Simulation summary

We ran HSE06 on Au substituting for Ir in B2 IrAl (Pm-3m) (1 in 16) and found that its ΔE_sub is 2.91 eV. When an I_Te center in MoW3Se6Te2 (Cm, no. 8) (1 in 4) is calculated with TPSS (remark: doubtful: it includes the strain energy of another functional's geometry), the ΔE_sub is 1.20 eV. We ran PBEsol on a Sn_Sb center (next to 1 Al and 3 In) in AlIn5As4Sb2 (P1, no. 1) (1 in 4) and found that its ΔE_sub is 0.74 eV. We ran HSE06 on Ge substituting for C (4-fold site) in CaC2-III (C2/m) (1 in 48) and found that its ΔE_sub is 2.60 eV. We ran r2SCAN+D3(BJ) on S substituting for Br in a sheet of Sr2SeBr2 (1 in 14) and found that its ΔE_sub is 2.80 eV. When a Pt_Zn center in zinc metagermanate ilmenite (1 in 8) is calculated with PBEsol, the ΔE_sub is 5.03 eV. We ran r2SCAN+rVV10 on a Lu_Sc center in Sc2BaO4 (I41/amd, no. 141) (1 in 8) and found that its ΔE_sub is -0.09 eV. We ran r2SCAN on a Sn_Zr center in Zr3O (R-3c, no. 167) (1 in 24) and found that its ΔE_sub is 0.65 eV.